First-principles data

compound  case  functional  remark  result
Nb on Ta's site in amorphous Ta39Al14N47  mean over sites  PBEsol on r²SCAN geometries  not checked against measurements; a learned potential made the glass; sites were chosen for an easy hop of the host's atom  binding energy to a neighbouring Ta vacancy (positive if they attract) -0.12 eV; barrier to hop into a neighbouring Ta vacancy 1.44 eV; activation energy of the vacancy hop relative to Ta's own (barrier difference less binding) 0.04 eV
Ti atom occupying an Ta site in amorphous Ni<sub>50</sub>Ta<sub>50</sub>  mean value over the sites sampled  PBEsol on r²SCAN geometries  not checked against measurements; a learned potential made the glass; only 2 sites gave a value; sites were chosen for an easy hop of the host's atom  binding energy to a neighbouring Ta vacancy (positive if they attract) 0.08 eV; barrier to hop into a neighbouring Ta vacancy 0.08 eV
Ni atom occupying an Ta site in amorphous Ni<sub>50</sub>Ta<sub>50</sub>  mean value over the sites sampled  r2SCAN  not checked against measurements; a learned potential made the glass; only 2 sites gave a value; sites were chosen for an easy hop of the host's atom  binding energy to a neighbouring Ta vacancy (positive if they attract) -0.54 eV; barrier to hop into a neighbouring Ta vacancy 0.58 eV
Y atom occupying an Ta site in amorphous TaC  mean value over the sites sampled  PBEsol on r²SCAN geometries  not checked against measurements; a learned potential made the glass; some hops differ from the host atom's; sites were chosen for an easy hop of the host's atom  binding energy to a neighbouring Ta vacancy (positive if they attract) 0.70 eV
Pt atom occupying an Ta site in amorphous Ta<sub>4</sub>N  mean value over the sites sampled  PBEsol on r²SCAN geometries  not checked against measurements; a learned potential made the glass; sites were chosen for an easy hop of the host's atom  binding energy to a neighbouring Ta vacancy (positive if they attract) -0.06 eV; barrier to hop into a neighbouring Ta vacancy 1.35 eV; activation energy of the vacancy hop relative to Ta's own (barrier difference less binding) 0.55 eV